Calculated properties

Tl2ZrCl4Br2 [C2/m]
functional: WC
hole mass (harmonic mean over directions): 1.413 m_e
shear modulus (Hill average): 3.79 GPa
Young's modulus (Hill average): 10.44 GPa
Poisson's ratio (Hill average): 0.376
longitudinal speed of sound in a polycrystal: 1.939 km/s